formula; space group; case; method; remark; result
GaAl3N2P2; P3m1, trigonal; ε_biax = +3% in the (0001) plane; DFT (r2SCAN); -; strain perpendicular to the (0001) plane -1.832 %
Pb2ZnSnSe4; P2/m; on the lattice of Pb2CdSnSe4; DFT-PBEsol; -; calculated E_gap 0.0 eV
Ti2Ge; P-62m, hexagonal; -; PET-OMat-S (machine-learned potential); -; atomic volume 16 Å^3/atom
Lu2ScInO; P4/mmm, tetragonal; -; DFT (r2SCAN); without LO-TO splitting; ω_max(Γ) 426 cm⁻¹